Computed values

Formula; Space group; System; Method; Remark; Sharvin conductance [G₀]; G_ballistic/A [×10¹⁵ S/m²]; Bulk-normalized ballistic conductance per area; Ratio of electrical conductivity to that of the bulk for a common constant relaxation time
tungsten disilicide; I4/mmm; freestanding 0.82-nm-diameter nanowire oriented along the [110] direction, 18 atoms per repeat, as W6Si12, 300 K, current along the wire; PBEsol + non-self-consistent spin-orbit coupling on rescaled r2SCAN geometries; "not checked against measurements; partly reconstructed from the ideal cut"; 2.72; 0.397; 3.01; 1.14
MoSi2; I4/mmm; free-standing 1.65 nm diameter [110] nanowire, 72 atoms per repeat, as Mo24Si48, 300 K, current along the wire; r²SCAN; "not checked against measurements; the k-mesh may miscount a channel"; 4.61; 0.168; 1.49; 0.474